DFT results

formula  symmetry  method  magnetic moment [μB/atom]
tetragonal Zn3GeAs2Se2  P-4m2, No. 115  r²SCAN+rVV10  0.00
orthorhombic Nb6Si5  Ibam, No. 72  r2SCAN meta-GGA  0.00